Computed values

V2Ga5(001) surface in P4/mbm, no. 127 by DFT (r2SCAN) → γ_surf 1.60 J m⁻²
spinel zinc aluminum sulfide by DFT (r2SCAN) → density 3.28 g cm⁻³, signed distance to the hull of all other phases (positive above) -27 meV per atom, cohesive energy 4.12 eV per atom; vs measured: density = 3.306 g/cm³ (spinel, calculated from lattice parameter)
LaLuSe3 in Cmcm, no. 63 by r2SCAN+rVV10 → shallow-donor binding energy in the hydrogenic effective-mass approximation 30.2 meV, effective donor Bohr radius aD 13.4 Å, effective static dielectric constant seen by a point charge 17.8
Li2Mg3ZrO6 in C2/m, no. 12 by hybrid DFT (HSE06) → net spin moment 0.00 μ_B/atom
Lu9V6C14 in C2/m, no. 12 by DFT (r2SCAN) → E_form -0.56 eV per atom
BiAlO3 in R-3, no. 148 by hybrid DFT (HSE06) → E_form -2.12 eV per atom
La3ThNi4 in P3m1, no. 156 by DFT (r2SCAN) → bulk modulus K 38 GPa
Ag13Te in Cmcm, no. 63 by r2SCAN+rVV10 → average volume per atom 17.9 Å3/atom
lanthanum monosilicide in Cmcm, no. 63 by DFT (r2SCAN) → bulk modulus K 70 GPa
iridium in C2/m, no. 12 by DFT (r2SCAN) → net spin moment 0.00 μ_B/atom
CaMgMo6S8 in P1, no. 1 by r2SCAN+rVV10 → calculated band gap 1.47 eV
MgCdBe2S4 in P2221 by DFT (r2SCAN) → E_form -1.18 eV per atom
Ti18O17N13 in Amm2, no. 38 by DFT (r2SCAN) → E_form -2.50 eV per atom
Tl3AsS3 in R3m, no. 160 by r2SCAN+rVV10 → shear modulus 10 GPa, Young's modulus 26 GPa
TiGe2O6 in P312, no. 149 by hybrid DFT (HSE06) → calculated smallest direct gap 3.84 eV, calculated Eg (with SOC) 3.84 eV, density 5.61 g cm⁻³, signed distance to the hull of all other phases (positive above) 67 meV per atom
Ba9V4Sb2O24 in P-3m1 by DFT (r2SCAN) → average volume per atom 16.4 Å3/atom
MgPt4P in P4/mmm by DFT (r2SCAN) → bulk modulus K 143 GPa
VW2O6 in P42/mnm by DFT (r2SCAN) → E_form -2.31 eV per atom
ZrP2 in Pnma, (001) surface by DFT (r2SCAN) → γ_surf 1.36 J m⁻²
Fe7Au in P4/mmm, no. 123 by DFT (r2SCAN) → average volume per atom 12.6 Å3/atom
TiIr in Pm-3m by DFT (r2SCAN) → net spin moment 0.35 μ_B/atom
Cs2Ta3W3Te4S8 in Pmm2 by DFT (r2SCAN) → E_form -0.96 eV per atom
Sc2ZrS4(001) surface in I4/mmm, no. 139 by DFT (r2SCAN) → γ_surf 0.65 J m⁻²
orthorhombic perovskite gadolinium orthogallate by DFT (r2SCAN) (remark: without LO-TO splitting) → highest phonon wavenumber at q = 0 (without LO–TO splitting) 671 cm^-1